With AM05, we obtain for TaGe (space group P213) (remark: doubtful: it includes the strain energy of another functional's geometry) a formation energy of -0.37 eV/atom. With HSE06, we obtain for triclinic Li2InAlS2TeSe (space group P1, triclinic) a computed smallest direct gap of 3.079 eV. With HLE17, we obtain for a sheet of NbSe2Cl2 (+2% uniaxial strain in its plane, at right angles to a shortest lattice vector) an ionization potential of 6.86 eV. In experiments on unstrained MnTe (NiAs type, P63/mmc), the ordered moment is 5 μB (for Mn). Calculations on wurtzite MnTe (+1% biaxial strain in the (10-10) plane) with LAK (remark: not the ground state) yield a largest spin moment on one atom of 4.453 μB.